First-principles data

- cubic ruthenium ditelluride, (001) surface, 12.9 Å film: PBE ionization potential 4.84 eV
- Mg3ZnO4 (R-3m), (11-20) surface, 7.5 Å film: PBEsol surface energy 2.13 J/m²